First-principles data

crystal & case & functional & remark & result \\
\hline
amorphous InGaZnO_x (In/Ga/Zn molar ratio 3/2/1) & O atom (bonded to 2 In, 1 Ga and 1 Zn; 3.79 Å from the defect) at interstitial H (charge +1; as a hydroxyl; nearest metals Zn at 2.4 Å, In at 2.5 Å, Zn at 2.5 Å, Ga at 2.6 Å and Zn at 2.7 Å) & r²SCAN & such values missed their lab check; a learned potential made the glass & NQCC C_Q for ¹⁷O -3.02 MHz; quadrupolar asymmetry 0.60 \\
amorphous In-Ga oxide (In:Ga = 1:1) & O atom (bonded to 2 In and 1 Ga at 1.89 to 2.19 Å), defect-free, quenched sample 7 & r²SCAN with semicore states & such values missed their lab check; a learned potential made the glass & NQCC C_Q for ¹⁷O 4.41 MHz \\
amorphous In-Ga-Zn oxide (In:Ga:Zn = 1:3:2) & Zn atom (bonded to 3 O and 1 H; to 3 O without the defect; 2.00 Å from the defect) at interstitial H (charge -1; as H on metal; nearest metals Zn at 1.8 Å, In at 2.0 Å, Zn at 2.0 Å, Ga at 3.1 Å and Zn at 3.6 Å) & r²SCAN & not checked against measurements; a learned potential made the glass; usually not the lowest form at this charge; includes a lasting rearrangement of the glass; without the cell's charged background, about 0.2 eV higher per unit of positive charge; with the core hole its sign may differ & initial-state chemical shift of the Zn 1s binding energy from its mean in the defect-free film 0.68 eV; initial-state Zn 1s core-level shift (CLS) from the same atom's binding energy in the pristine structure -0.09 eV \\
bilayer of GaSe-type Ga2SeTe (Te-Ga-Ga-Se from the bottom) on SnSe2 in AbC BccB stacking & sites lettered from the bottom, anions in capitals, strained to a common lattice & DFT-LDA & not checked against measurements; rough, as the gap is nearly or fully closed & energy of the valence band top measured from the vacuum level above -5.308 eV; conduction band edge with respect to the vacuum level above the slab -5.426 eV \\